compound  system  method  remark  ΔH_298 with respect to the isolated reactants [kJ mol⁻¹]
an intermediate of the gas-phase oxidative addition Cu(hfac) + SiH2Cl2 → Cu(SiH2Cl)(hfac)Cl  singlet, with both the old and the new bonds; hfac: hexafluoroacetylacetonate  PW6B95-D3(BJ)//ωB97X-D3(BJ)  not checked against measurements  -69.9
pre-reactive complex in the gas-phase oxidative addition of CH4 to Rh(Me-amd)(CO) giving RhH(Me-amd)(CH3)(CO)  singlet; Me-amd: N,N'-dimethylacetamidinate  r2SCAN-D4//ωB97X-D3(BJ)  not checked against measurements  -61.2
an intermediate of the gas-phase ligand exchange NiCl2 + AlI3 → NiClI + AlClI2  triplet, with both the old and the new bonds  PBE0-D3(BJ)//ωB97X-D3(BJ) (ωB97X-V for some structures)  not checked against measurements  -172.8
product complex of the gas-phase abstraction MoH2(EtCp)2 + O → MoH(EtCp)2 + OH  triplet  PBE0-D3(BJ)//ωB97X-D3(BJ)  not checked against measurements  -355.0